First-principles data

HSE gives a ruthenium-on-zirconium substitution in monoclinic zirconium(IV) oxide (P21/c) (charge -3, spin 1/2, about C1 symmetry, nucleus: O with 3 Zr at 2.07 to 2.16 Å, 2.99 Å from the atom with the most spin) (remark: this charge is never the stable one) an integrated p spin density inside the atomic PAW sphere of 0.015 electrons. HSE predicts that interstitial oxygen paired with a titanium-on-gallium substitution in beta-gallium sesquioxide (C2/m) (charge 0, spin 1/2, on the Ga site with 6 O at a mean 2.00 Å, about C1 symmetry, nucleus: O with 3 Ga at 1.81 to 1.96 Å, 4.35 Å from the atom with the most spin) (remark: this charge is never the stable one) has an integrated p spin density inside the atomic PAW sphere of 0.023 electrons. HSE gives a gallium-on-silicon substitution paired with an arsenic-on-silicon substitution in alpha-quartz silicon(IV) oxide (P3221) (charge +1, spin 1/2, about C1 symmetry, nucleus: O with 2 Si at 1.59 to 1.63 Å, 2.55 Å from the atom with the most spin) (remark: HSE06, which gave the structure, may spread the hole too far) an integrated p spin density inside the atomic PAW sphere of 0.053 electrons. HSE predicts that a hydrogen interstitial paired with a hydrogen interstitial in α-quartz germanium(IV) oxide (P3121) (charge +1, spin 1/2, about C1 symmetry, nucleus: O with 2 Ge at 1.75 to 1.79 Å, 1.79 Å from the atom with the most spin) (remark: this charge is never the stable one) has an integrated p spin density inside the atomic PAW sphere of 0.160 electrons. HSE gives a ruthenium-on-zinc substitution in wurtzite zinc monoxide (P63mc) (charge 0, spin 2, about Cs symmetry, nucleus: O with 3 Zn at 1.95 to 1.96 Å and 1 Ru at 2.19 Å, 2.19 Å from the atom with the most spin, mean of 2 alike) an integrated p spin density inside the atomic PAW sphere of 0.083 electrons. HSE predicts that a silicon-on-hafnium substitution paired with a silicon-on-hafnium substitution in orthorhombic hafnium(IV) oxide (Pca21) (charge +1, spin 1/2, about C1 symmetry, nucleus: O with 1 Si at 1.65 Å and 2 Hf at 2.17 to 2.31 Å, 2.53 Å from the atom with the most spin) (remark: a lower, rearranged state exists; the electron may be partly the host's own) has an integrated p spin density inside the atomic PAW sphere of 0.055 electrons. HSE gives Al on B's site next to B on N's site in h-BN (P63/mmc) (at the measured lattice, charge -1, spin 1/2, about Cs symmetry, nucleus: N with 2 B at 1.41 Å and 1 Al at 1.77 Å, 3.13 Å from the atom with the most spin, mean of 2 alike) an integrated p spin density inside the atomic PAW sphere of 0.010 electrons. HSE predicts that an oxygen monovacancy paired with a calcium-on-yttrium substitution in cubic yttrium sesquioxide (charge 0, spin 1/2, on the Y site with 6 O at a mean 2.28 Å, about C1 symmetry, nucleus: O with 4 Y at 2.22 to 2.36 Å, 2.22 Å from the atom with the most spin) has an integrated p spin density inside the atomic PAW sphere of 0.013 electrons. HSE predicts that a silver-on-gallium substitution in hexagonal gallium mononitride (charge +1, spin 3/2, about C3v symmetry, nucleus: N with 3 Ga at 1.95 to 1.96 Å and 1 Ag at 2.14 Å, 2.14 Å from the atom with the most spin, mean of 4 alike) has an integrated p spin density inside the atomic PAW sphere of 0.353 electrons. HSE gives a carbon-on-nitrogen substitution paired with a boron-on-silicon substitution in orthorhombic disilicon dinitride oxide (Cmc21) (charge -1, spin 1/2, about C1 symmetry, nucleus: O with 1 B at 1.49 Å and 1 Si at 1.59 Å, 2.56 Å from the atom with the most spin) an integrated p spin density inside the atomic PAW sphere of 0.021 electrons. HSE gives a lithium-on-aluminum substitution paired with a carbon-on-nitrogen substitution in wurtzite aluminium nitride (P63mc) (charge 0, spin 1/2, about Cs symmetry, nucleus: N with 4 Al at 1.86 to 1.88 Å, 2.79 Å from the atom with the most spin, mean of 2 alike) (remark: this charge is never the stable one) an integrated p spin density inside the atomic PAW sphere of 0.018 electrons. HSE predicts that a rhenium-on-silicon substitution in β-trisilicon tetranitride (P63/m) (charge 0, spin 1/2, about Cs symmetry, nucleus: N with 2 Si at 1.70 to 1.72 Å and 1 Re at 1.89 Å, 1.89 Å from the atom with the most spin) has an integrated p spin density inside the atomic PAW sphere of -0.010 electrons. HSE predicts that a magnesium monovacancy paired with an aluminum-on-magnesium substitution in rocksalt magnesium monoxide (charge 0, spin 1/2, about Cs symmetry, nucleus: O with 6 Mg at 2.08 to 2.16 Å, 2.92 Å from the atom with the most spin, mean of 2 alike) (remark: HSE06, which gave the structure, may spread the hole too far; its structure isn't quite that of the measured centre) has an integrated p spin density inside the atomic PAW sphere of 0.025 electrons. HSE gives interstitial oxygen paired with an yttrium-on-aluminum substitution in corundum (aluminum(III) oxide) (charge +1, spin 1/2, about C1 symmetry, nucleus: O with 3 Al at 1.82 to 1.95 Å and 1 Y at 2.08 Å, 2.38 Å from the atom with the most spin) an integrated p spin density inside the atomic PAW sphere of 0.022 electrons. HSE predicts that a single vacancy paired with a nitrogen substitutional in diamond (carbon) (charge 0, spin 1/2, about Cs symmetry, nucleus: N with 3 C at 1.47 to 1.48 Å, part of the defect, 2.74 Å from the atom with the most spin) (remark: may be spin-contaminated) has an integrated p spin density inside the atomic PAW sphere of 0.014 electrons.